DFT-r2SCAN gives Ti replacing Ni at a (110) twin boundary in NiSi (MnP-type) (segregant areal density 1.47 nm^-2) (remark: not checked against measurements) a segregation energy from the same sort of site in bulk NiSi (negative if bound) (most stable site) of -0.71 eV.